scalar-relativistic MP2 predicts that an isolated pair of neutral P and Rh atoms (lowest electronic state found, relative to the separate atoms) (remark: not checked against measurements) has an interaction energy at a separation of 1.1 Å of 57.69 eV, an interaction energy at a separation of 1.2 Å of 33.58 eV, an interaction energy at a separation of 1.3 Å of 18.30 eV and an interaction energy at a separation of 1.4 Å of 8.724 eV.
r2SCAN gives P solute at the bcc Mo Σ13 (431)[-111] STGB (substituting for Mo, 3.95 solute atoms per nm²) (remark: the solute changed the boundary's structure) a d_min(P-Mo) of 2.45 angstrom, a nearest-neighbor P-P distance (shortest) of 2.73 angstrom, a QTAIM (Bader) atomic charge of the P solute of -0.93 e and an expansion normal to the boundary relative to the clean boundary of -0.21 angstrom.
r²SCAN+rVV10 gives the etch step (*Si)3SiF + H2O(g) → (*Si)2SiF(OH) + *SiH (H2O breaking the Si-Si back bond) on (111) surface of silicon with every outermost atom terminated by a single fluorine atom (1.15 nm² cell) (remark: its k-points omit Γ, so the gap may be too wide) a highest occupied level of the slab relative to the vacuum level before reaction of -6.83 eV and a slab LUMO energy vs. vacuum before the reaction step of -5.53 eV.
r²SCAN-D4//rev-vdW-DF2 gives solid Cr(C8H10)(CO)3 (C8H10 has SMILES Cc1cccc(C)c1) (molecular crystal, space group P21/m, 2 formula units per primitive cell) (remark: the same calculation in rev-vdW-DF2 missed its lab check on differences between like compounds) a static energy of sublimation ΔE_sub, phonons and molecular vibrations excluded of 102.2 kJ mol⁻¹, an enthalpy of sublimation at 298 K of 96.2 kJ mol⁻¹ and a D4 dispersion contribution to the static sublimation energy of 53.6 kJ mol⁻¹.
r2SCAN gives a free-standing (100) slab, 1.02 nm thick, of Al₃Sc (scandium trialuminide) [Pm-3m, cubic] (5 atomic layers, both faces Al-terminated, with 6 O atoms/nm² adsorbed in an ordered layer on the top face) an adsorbate height h_O measured from the film's topmost atom of 1.05 angstrom and a d_min(O_ads–Al) of 1.76 angstrom.
LDA predicts that monoclinic (P21/c) HfO2 with Al on 12.5% of the cation sites and compensating vacancies on 3.12% of the O sites, with the dopants clustered on neighbouring sites (stress-free, Hf28Al4O62 cell) has an ε_r^S (static, mean) of 16.6, a lowest eigenvalue of the clamped static dielectric tensor of 14.4, a middle principal static relative permittivity at fixed strain of 16.6 and a maximum principal static dielectric constant, strain-clamped of 18.9.
RPBE ΔSCF on r²SCAN+rVV10 geometries gives a C atom (bonded to 3 H and N; C-N 1.46 Å; one of 8 alike) of intact adsorbed Ta(NMe2)5 on (2×2) phase of fcc-site O on Ir(111) at 1/4 ML coverage (coverage 0.98 per nm²) (remark: its lab check passed, but had no case like this; at best metastable, as a reacted form is lower) an E_B(C 1s) (E_F = 0, calibrated to one experimental line) of 285.40 eV.
r2SCAN predicts that a Ga atom (bonded to 4 O; 3.55 Å from the defect) at an O vacancy holding one H (charge +1; as H on metal; the missing O was bonded to 1 Ga and 3 Zn; nearest metals Zn at 1.8 Å, Zn at 1.9 Å, Zn at 2.6 Å, Ga at 3.0 Å and In at 3.4 Å) in InGaZnO₄ in the amorphous phase (remark: not checked against measurements; a learned potential made the glass; without the cell's charged background, about 0.2 eV higher per unit of positive charge; with the core hole its sign may differ) has a Ga 1s binding energy shift without final-state effects, relative to the Ga average in the defect-free film of 0.06 eV and a change in the atom's initial-state Ga 1s binding energy on introducing the defect of -0.15 eV.
ωB97M-V//ωB97X-D3(BJ) predicts that the gas-phase dissociation GeCl3(Me-amd)⁺ → GeCl3⁺ + Me-amd (Me-amd: N,N'-dimethylacetamidinato) (remark: not checked against measurements) has an E_diss at 0 K of 3.46 eV.
r²SCAN+rVV10 gives HCl on unpassivated RuAl(110) (coverage 1.00 per nm², intact) (remark: at best metastable, as a reacted form is lower in r2SCAN+rVV10) a Q_Bader(adsorbate), net of 0.02 e and an adsorption-induced work function change of -0.46 eV.
rev-vdW-DF2 gives W(NtBu)2(NMe2)2 adsorbed on bare W(110) (coverage 0.67 per nm², intact) (remark: partly dissociated, with a bond stretched by over 18%; at best metastable, as a reacted form is lower in r2SCAN+rVV10) a minimum W–W bond length, adsorbate to surface of 2.67 angstrom.
DD-PBE0 on HSE06 geometries gives Ti in an interstitial position in monoclinic hafnia [P2₁/c, monoclinic] (charge +3, spin 1/2, about C1 symmetry, nucleus: Hf with 7 O at 1.99 to 2.34 Å and 1 Ti at 2.57 Å, 2.57 Å from the atom with the most spin) (remark: hardly checked against measurements for such a metal; the isotropic part lacks core polarization) an isotropic component of the ¹⁷⁷Hf hyperfine tensor of 3.24 MHz and an axial part (A∥ − A_iso)/2 of the ¹⁷⁷Hf hyperfine tensor of 5.04 MHz.
HSE06 on r²SCAN+rVV10 geometries predicts that a free-standing (110) film of 7 cation layers cut from zinc blende (F-43m) GaN (indexed on a 4.5 × 4.5 × 4.5 Å cell, bare) (remark: not checked against measurements; the k-mesh can miss a band edge) has a mean IE of the two faces of 6.46 eV, an E_vac − E_CBM averaged over both faces of 3.66 eV and a calculated bandgap energy (counting any surface states) of 2.8 eV.
r²SCAN+rVV10 gives the tetragonal P42/nmc phase of ZrO₂ with Ge on 3.12% of the cation sublattice and charge-uncompensated vacancies on 3.12% of the O sublattice (stress-free, one quasi-random Zr31GeO62 cell) (remark: not checked against measurements) an orientationally averaged ε_∞ of 5.47.
r2SCAN gives wz-GaN:Ca,Ti with 16.7% Ca and 16.7% Ti as percentages of all cation sites ((0001) film at +2% biaxial strain, one quasi-random Ga32Ca8Ti8N48 cell) (remark: the same calculation in r2SCAN+rVV10 missed its lab check) an ε_∞,⊥ of 6.12 and a high-frequency relative permittivity ε_∞ along c of 6.18.
r²SCAN+rVV10 predicts that a surface Si atom (bonded to 4 Ni and Si, and to Al of the adsorbate; 0.2 Å above the adsorbate-free surface's top heavy atom) beside intact adsorbed AlCl3 on clean NiSi(010) surface (indexed in Pnma with b as the shortest axis) (coverage 0.89 per nm²) (remark: the thin slab distorts; the surface is metastable, as it has a lower form) has a smallest bonded Si–Ni distance of 2.29 angstrom, a length of the longest silicon–nickel bond of 2.47 angstrom, a Si-Si bond distance of 2.50 angstrom and a r(Si_surf–Al_ads) of 2.46 angstrom.